Computed values

CoAl3 [C2/m] by r2SCAN => shear modulus 92 GPa, Young's modulus 223 GPa
La2Pt2O7 [Fd-3m] by HSE06 => theoretical least direct gap 2.93 eV, theoretical band gap with spin-orbit coupling 2.45 eV
Ti3TlC [Pm-3m] by r2SCAN => shear modulus 81 GPa, Young's modulus 208 GPa
K2ZrSnTe4 [P2/c] by r2SCAN+rVV10 => density 4.88 g/cm³, energy above competing phases -23 meV/atom, cohesive energy 3.67 eV/atom
Zn13Al3 [P-6m2] by r2SCAN+rVV10 => theoretical band gap 0.00 eV
Tl2CuVSe4 [C2], (130) surface plane by r2SCAN+rVV10 => surface energy 0.27 J/m2
La8AuGaAl6O24 [P-1] by r2SCANh => theoretical band gap with spin-orbit coupling 2.08 eV, density 6.99 g/cm³, energy above competing phases 90 meV/atom
ZnVOF5 [I4mm] by r2SCAN+rVV10 => formation energy -2.77 eV/atom